Calculated properties

amorphous InGaZnO4, H atom (neighbours Zn at 1.75 Å (which has 3 O), In at 2.10 Å (5 O); nearest O at 2.62 and 2.79 Å) at interstitial H (charge -1; as H on metal; nearest metals Zn at 1.7 Å, In at 2.1 Å, Zn at 2.9 Å, Ga at 3.0 Å and In at 3.2 Å)
functional: HSE06 on r2SCAN geometries
remark: such values missed their lab check, which had only other elements; a learned potential made the glass; usually not the lowest form at this charge; includes a lasting rearrangement of the glass; the sign means little, as η is near 1
²H quadrupole coupling C_Q (eQV_zz/h): 0.029 MHz
η (EFG): 0.88